Simulation summary

## Zr4SiAs in Pmc21, orthorhombic
r²SCAN results
calculated band gap: 0.00 eV

## SrMg2N2 in P-3m1, trigonal
r²SCAN results
density: 3.80 g/cm³
energy above competing phases: -30 meV/atom
cohesive energy: 3.83 eV/atom